First-principles data

r2SCAN+rVV10 gives Si replacing As (7-fold site) in orthorhombic CaAs2 in Pnma (1 out of 16) (remark: doubtful) a M_tot per cell of 0.481 Bohr magnetons and a largest atomic spin magnetic moment of 0.078 Bohr magnetons.